Calculated properties

Q: What does HSE06 hybrid DFT give for the Ti$_{Al}$–S$_{N}$ complex in wurtzite aluminium nitride (charge 0, spin 1, about C3v symmetry, nucleus: Al with 3 N at 1.85 to 1.87 Å and 1 S at 2.20 Å, 3.76 Å from the atom with the most spin, mean of 3 alike) (remark: the isotropic part lacks core polarization)?
A: The isotropic ²⁷Al HFCC is 11.0 MHz and the axial part b of the aluminum-27 hyperfine interaction (A∥ = A$_{iso}$ + 2b) is 1.08 MHz.